| Formula | Symmetry | Case | Theory | Remark | Result |
|---|---|---|---|---|---|
| tetragonal Cu4Si | #87 | - | r2SCAN meta-GGA | - | near-Fermi-level density of states (DOS, window half-width ≈ 0.2 eV) 0.251 states/eV per atom |
| trigonal La3Bi2Te | #164 | - | MS0 | - | near-Fermi-level density of states (DOS, window half-width ≈ 0.2 eV) 0.392 states/eV per atom |
| CaAu3Zn3 | - | (0001) film, about 10 Å thick (on the ordered crystal's own axes), with Ba for the outermost Ca | HSE06 hybrid DFT | - | near-Fermi-level density of states (DOS, window half-width ≈ 0.2 eV) 0.299 states/eV per atom |
| orthorhombic CeAgSi2 | #63 | - | HSE06 hybrid DFT | - | near-Fermi-level density of states (DOS, window half-width ≈ 0.2 eV) 0.193 states/eV per atom; spin polarization near the Fermi level -0.69 %; largest local magnetic moment (spin contribution) 0.952 μ_B |
| orthorhombic Sr3Al2Ge2 | #71 | - | DFT (PBEsol) | - | near-Fermi-level density of states (DOS, window half-width ≈ 0.2 eV) 0.295 states/eV per atom |
| orthorhombic CaCuIn2(010) slab | #63 | 5.3 Å film | DFT-LDA | doubtful: the average over energy may be far from the value at the Fermi level itself, and can even change the other way | near-Fermi-level density of states (DOS, window half-width ≈ 0.2 eV) 0.600 states/eV per atom |
| Sr2Pd2Bi3 | - | (100) film, about 11 Å thick (on the ordered crystal's own axes), with Sb for the outermost Bi | DFT-LDA | - | near-Fermi-level density of states (DOS, window half-width ≈ 0.2 eV) 0.294 states/eV per atom |
| monoclinic HfNb2MoC4 | #12 | - | optPBE-vdW | - | near-Fermi-level density of states (DOS, window half-width ≈ 0.2 eV) 0.430 states/eV per atom |
| tetragonal Sr4Mg3(110) slab | #139 | 8.6 Å film | r2SCAN meta-GGA | - | near-Fermi-level density of states (DOS, window half-width ≈ 0.2 eV) 0.895 states/eV per atom |
| tetragonal TaNb2Mo3(101) slab | #123 | 9.1 Å film | HSE06 hybrid DFT | - | near-Fermi-level density of states (DOS, window half-width ≈ 0.2 eV) 0.649 states/eV per atom |
| HfZr3S6 | C2/m | (010) surface, 21.3 Å film | HSE06 hybrid DFT | - | near-Fermi-level density of states (DOS, window half-width ≈ 0.2 eV) 0.269 states/eV per atom |
| hexagonal YbAuSb(10-10) slab | #186 | 16.1 Å film | r2SCAN meta-GGA | doubtful: the average over energy may be far from the value at the Fermi level itself, and can even change the other way | near-Fermi-level density of states (DOS, window half-width ≈ 0.2 eV) 1.994 states/eV per atom |
| tetragonal Sc2SnO2(100) slab | #139 | 3.6 Å film | rVV10 | - | near-Fermi-level density of states (DOS, window half-width ≈ 0.2 eV) 0.799 states/eV per atom |
| tetragonal BaRh2Ge2(101) slab | #139 | 7.9 Å film | BEEF-vdW | - | near-Fermi-level density of states (DOS, window half-width ≈ 0.2 eV) 0.696 states/eV per atom |
| tetragonal Ir4Ni5 | #139 | - | HSE03 | - | near-Fermi-level density of states (DOS, window half-width ≈ 0.2 eV) 1.035 states/eV per atom |
| Ti4SiBi2 | - | (101)-oriented slab, about 9 Å thick (on the ordered crystal's own axes), with Hf for the outermost Ti | HSE06 hybrid DFT | - | near-Fermi-level density of states (DOS, window half-width ≈ 0.2 eV) 0.636 states/eV per atom |
| hexagonal VNiGa(11-20) slab | #187 | 6.1 Å film | r2SCAN meta-GGA | - | near-Fermi-level density of states (DOS, window half-width ≈ 0.2 eV) 1.235 states/eV per atom |
| HfZrBi | I4mm | (110) surface, 10.6 Å film | r2SCAN meta-GGA | - | near-Fermi-level density of states (DOS, window half-width ≈ 0.2 eV) 1.062 states/eV per atom |
| orthorhombic La2Cu2Ga(100) slab | #71 | 6.4 Å film | DFT (PBEsol) | - | near-Fermi-level density of states (DOS, window half-width ≈ 0.2 eV) 0.867 states/eV per atom |
| Zr2SeTe3 | Pm | sheet, 1 layer | HSE06+D3(BJ) | - | near-Fermi-level density of states (DOS, window half-width ≈ 0.2 eV) 0.066 states/eV per atom |
| tetragonal CoNi4(110) slab | #87 | 7.8 Å film | r2SCAN+rVV10 | - | near-Fermi-level density of states (DOS, window half-width ≈ 0.2 eV) 1.049 states/eV per atom; spin polarization near the Fermi level -71.08 %; largest local magnetic moment (spin contribution) 2.056 μ_B |
| BaCu2Al | - | (10-10)-oriented slab, about 7 Å thick (on the ordered crystal's own axes), with Co for the outermost Cu | HSE06 hybrid DFT | doubtful | near-Fermi-level density of states (DOS, window half-width ≈ 0.2 eV) 0.546 states/eV per atom |
| cubic LaYAgCu | #216 | - | r2SCAN meta-GGA | - | near-Fermi-level density of states (DOS, window half-width ≈ 0.2 eV) 0.692 states/eV per atom; average v_F 4.317 10⁵ m/s |
| Se | Cmcm | (110) surface, 8.7 Å film | r2SCAN meta-GGA | doubtful | near-Fermi-level density of states (DOS, window half-width ≈ 0.2 eV) 0.487 states/eV per atom |